Computed values

formula; case; theory; remark; infrared intensity (per cell, field normal to the surface) [km/mol]
α-cristobalite SiO2(101) surface with 4.9 NH2/nm²; band of the symmetric N-H stretch of weakly hydrogen-bonded NH2 bonded to Hf and Si (one mode per cell) at the reacting site after the step N-H* + HfCl4 → N-HfCl3* + HCl, lateral cell size 1.6 nm²; rev-vdW-DF2; "not checked against measurements; one of several forms of this termination; the product may have lower forms"; 0.3